When CaAg₂SnSe₄ in I222, #23 is calculated with r2SCAN+rVV10 and r2SCAN, the effective LO phonon energy ħω_LO is 17 meV. We ran r²SCAN on ZnCrO₄ in Cmcm, #63 and found that its effective LO phonon energy ħω_LO is 52 meV. We ran r2SCAN+rVV10 and r2SCAN on SrCaMgSbP in Cmc21 and found that its effective LO phonon energy ħω_LO is 28 meV. We ran r²SCAN on Al2TeO6 in P42/mnm and found that its effective LO phonon energy ħω_LO is 94 meV. We ran r²SCAN on LaYS₃ in P2₁/m, #11 and found that its effective LO phonon energy ħω_LO is 34 meV. We ran r²SCAN on CuAu₂PS₄ in P1, #1 and found that its effective LO phonon energy ħω_LO is 25 meV. When Ba3InSe4Br in I4/mcm is calculated with r2SCAN+rVV10 and r2SCAN, the effective LO phonon energy ħω_LO is 17 meV. When MgHgS₂ in Pna2₁, #33 is calculated with r²SCAN, the effective LO phonon energy ħω_LO is 28 meV. When MgCdO2 in R3m is calculated with r²SCAN, the effective LO phonon energy ħω_LO is 68 meV. We ran r²SCAN on Ag₄CdSi₂S₇ in Cc, #9 and found that its effective LO phonon energy ħω_LO is 26 meV. When γ-Si₃N₄ in Fd3̄m, #227 is calculated with r²SCAN, the effective LO phonon energy ħω_LO is 126 meV. When Y2SeS2 in Immm is calculated with r2SCAN+rVV10 and r2SCAN, the effective LO phonon energy ħω_LO is 37 meV.